Simulation summary

Crystal  Space group  Case  Theory  Remark  Result
a-InGaZnO₄ at a low density of 4.75 g/cm³  -  O atom (bonded to 2 In and 1 Ga at 1.88 to 2.19 Å), undefected host, quenched structure no. 4  LAK on r2SCAN geometries  such values missed their lab check; a learned potential made the glass  quadrupole coupling C_Q of ¹⁷O 4.31 MHz
amorphous In-Ga-Zn-O (In:Ga:Zn = 2:1:1)  -  In atom (bonded to 6 O; 3.03 Å from the defect) at interstitial H (charge -1; as a hydroxyl; nearest metals Zn at 2.4 Å, Ga at 2.9 Å, In at 2.9 Å, In at 2.9 Å and In at 3.0 Å)  LAK on r2SCAN geometries  such values missed their lab check, which had only other elements; a learned potential made the glass; it may ionize in a larger cell; metals trap two of the electrons, and in HSE06 such forms are almost never as stable as charge +1  quadrupole coupling C_Q of ¹¹⁵In 197 MHz
(101) face of alpha-cristobalite SiO₂ carrying 4.9 hydroxyls per square nanometre as single silanols  -  N atom (in H4NSi; bonded to 2 H and Si; accepting an H bond from O) of the adsorbed product of the step O-SiH2(NEt2)* + NH3 → O-SiH2(NH2)* + HNEt2 (earlier: SiH2(NEt2)2 binds at O-H and loses NEt2 as HNEt2), coverage 0.61 × 10¹⁴ cm⁻²  HSE06 ΔSCF on r2SCAN+rVV10 geometries  not checked against measurements; the product may have lower forms  core-level N 1s binding-energy shift (relative to N bonded to 3 H in gaseous NH3) -0.61 eV
gas-phase reaction Mg(OEt)2 → Mg(OH)(OEt) + C2H4  -  -  transition-state theory on r2SCAN-D4//PBE0-D3(BJ)  not checked against measurements  log10 of the high-pressure rate constant in s⁻¹ (200 °C) -14.0; log10 of the high-pressure rate constant in s⁻¹ (300 °C) -9.1; log10 of the high-pressure rate constant in s⁻¹ (400 °C) -5.7
amorphous In-Ga-Zn oxide (In:Ga:Zn = 1:2:1)  -  O atom (bonded to 2 In, 1 Ga and 1 Zn; 2.74 Å from the defect) at an O vacancy holding two H (charge 0; as two H on metals; the missing O was bonded to 1 Ga and 3 Zn; nearest metals Zn at 1.7 Å, Zn at 1.9 Å, Zn at 1.9 Å, Ga at 2.4 Å and In at 3.5 Å)  HSE06 on r2SCAN geometries  such values missed their lab check; a learned potential made the glass; includes a lasting rearrangement of the glass  quadrupole coupling C_Q of ¹⁷O 1.53 MHz
the gas-phase ion-pair formation e⁻ + Zr(vinyl)4 → Zr(vinyl)3⁺ (rearranged) + C2H3⁻ + e⁻  -  -  B2GP-PLYP-D3(BJ)//ωB97X-D3(BJ)  not checked against measurements  thermochemical threshold energy at 0 K 8.45 eV
fully H-covered Si(111) surface (one terminal H per first-layer Si)  -  gain peak (mostly the rock of CH3 bonded to N; the lower in wavenumber of 2 such) in the infrared difference spectrum (after less before, reacting groups only, field normal to the surface, 20 cm-1 line width) of the step Si-H* + Hf(NEtMe)4 → Si-Hf(NEtMe)3* + HNEtMe, 1.2 nm² surface cell  r2SCAN+rVV10  not checked against measurements; this method's intensities are noisy on Si and Ge, and weak ones by twofold or more; the product may have lower forms  infrared intensity gained (per cell, as that of one line of the same height) 9.6 km/mol
amorphous In-Ga-Zn oxide (In:Ga:Zn = 1:3:6)  -  O atom (bonded to 1 In, 1 Ga and 2 Zn; 2.85 Å from the defect) at an O vacancy holding one H (charge -1; as H on metal; the missing O was bonded to 1 In, 2 Ga and 1 Zn; nearest metals Ga at 1.7 Å, Ga at 1.7 Å, Zn at 1.9 Å, In at 2.6 Å and Ga at 3.2 Å)  LAK on r2SCAN geometries  such values missed their lab check; a learned potential made the glass; metals trap two of the electrons, and in HSE06 such forms are almost never as stable as charge +1  quadrupole coupling C_Q of ¹⁷O 3.07 MHz
gas-phase dissociative electron attachment e⁻ + Me2NNH2 → (CH3)2NNH⁻ + H  -  parent molecule: 1,1-dimethylhydrazine  CCSD(T)//ωB97X-D3(BJ)  not checked against measurements  thermochemical threshold energy at 0 K 3.35 eV
RuSi  Pm3̄m  Cl at a vacancy trap on the Ru sublattice  r2SCAN+rVV10 on rescaled r2SCAN geometries  not checked against measurements; the small cell strains the interstitial, raising its energy  log10 of the vacancies per host atom needed to trap half of the Cl (100 °C) -64.2; log10 of the vacancies per host atom needed to trap half of the Cl (400 °C) -36.3; log10 of the vacancies per host atom needed to trap half of the Cl (800 °C) -23.3
gaseous VCl3(NHMe)  -  name: trichloro(methylamido)vanadium  ωB97M-V without VV10//ωB97X-D3(BJ)  not checked against measurements  mean static electronic polarizability 15.5 Å³
gas-phase reaction GeMe3(SMe) → GeMe3 + SMe  -  -  ωB97M(2)//PBE0-D3(BJ)  not checked against measurements  bond dissociation enthalpy at 298 K 333.1 kJ/mol
amorphous HfO₂ with 6.7 OH per 100 Å² of surface  -  H2O adsorbed on a full inhibitor layer of bis(dimethylamino)dimethylsilane (bound by SiMe2(NMe2)2 + H* → SiC4H12N* + C2H7N; 1.7 per nm²), in-plane cell area 1.19 nm², pressure of the gas 10 Pa  transition-state theory on rev-vdW-DF2//r2SCAN+rVV10  r2SCAN+rVV10 missed its lab check on layers' densities and losses; one patch of a glass that a learned potential made  log10 of the equilibrium fractional coverage by the intact molecule, ignoring reactions (250 °C) -6.4
2-atom Cu cluster on TiN(111), with a full layer of O in the places of the next N, and H on one O in three  -  lowest-energy structure found, unreacted with the surface  GGA-PBEsol  the same calculation in r2SCAN+rVV10 missed its lab check; the intact adatom is only metastable; an idealized termination  binding energy per atom against isolated adatoms (positive if bound) 0.69 eV; energy to detach one atom as an isolated adatom 1.37 eV
the reaction CH3CCHC(CH3)O* + O* → CH3CCHC(CH2)O* + OH* on Mo(110)  -  -  optB88-vdW//rev-vdW-DF2  the same calculation in rev-vdW-DF2 missed its lab check  activation barrier from the separately adsorbed reactants 1.53 eV
rock salt GaN with Ge on 12.5% of the cation sites and compensating vacancies on 4.17% of the cation sites  -  stress-free, one quasi-random Ga40Ge6N48 cell  LDA  not checked against measurements  lattice constant a 4.186 Å
dissociation of adsorbed HCHO into CH₂* and O* on Si-terminated NbSi₂(101̄2)  -  -  optB88-vdW//rev-vdW-DF2  the same calculation in rev-vdW-DF2 missed its lab check; the surface itself rearranges  activation barrier from the adsorbed reactant 0.88 eV; energy of the transition state relative to the gas-phase reactant -1.10 eV
amorphous In-Ga-Zn-O (In:Ga:Zn = 4:2:3)  -  O atom (bonded to 1 In, 1 Ga and 1 Zn at 1.83 to 2.18 Å), undefected host, quenched structure no. 6  LAK on r2SCAN geometries  such values missed their lab check; a learned potential made the glass  quadrupole coupling C_Q of ¹⁷O 5.12 MHz
gas-phase electron-impact dissociative ionization e + NH₂OH → H₂NO⁺ + H + 2e  -  parent molecule: hydroxylamine  PBE0-D3(BJ)//ωB97X-D3(BJ)  -  thermochemical threshold energy at 0 K 12.30 eV
Te on Ga's site in free-standing monolayer GaTe  -  -  r2SCAN+rVV10  such values missed their lab check  transition level above valence band (+1/0) 0.27 eV; transition level below conduction band (+1/0) 1.58 eV; transition level relative to the vacuum level (+1/0) -5.27 eV; transition level above valence band (0/-1) 0.97 eV; transition level below conduction band (0/-1) 0.87 eV; transition level relative to the vacuum level (0/-1) -4.56 eV
the reaction Ta((CH3)3CN)N* → TaN* + (CH3)3CN* on N-terminated ε-TaN(10-11)  -  -  r2SCAN+rVV10//rev-vdW-DF2  the same calculation in rev-vdW-DF2 missed its lab check; no saddle, and the path may rise further  energy of the proposed path's top above the adsorbed reactant 1.31 eV
the gas-phase dissociative electron attachment e⁻ + SbH2(NCO) → SbH(NCO)⁻ + H  -  -  ωB97M-V//ωB97X-D3(BJ)  not checked against measurements  thermochemical threshold energy at 0 K 0.89 eV
Ca-alloyed SrZrO₃ perovskite with 6 Ca on the Sr sublattice per 8 formula units  -  monodomain at 0 K and constant strain, one unstressed quasi-random configuration, SG P21/m, pseudocubic lattice parameters a ≤ b ≤ c  r2SCAN+rVV10 with PBEsol's Born charges and ε∞  this method missed its lab check  mean static permittivity 35.1; static permittivity along a 44.7; static permittivity along b 32.6; static permittivity along c 28.1
monoanion [Fe(CN)₃(H₂O)₃]⁻ in water solution  -  octahedral, quintet, ligand bound by 3 C; ligand, in any protonation state: cyanide  B3LYP-D4/C-PCM with no outer waters  a species may have a lower form  O-H bond length of the most positive H 0.971 Å; zero-point energy 244.1 kJ/mol; coordination number of Fe 6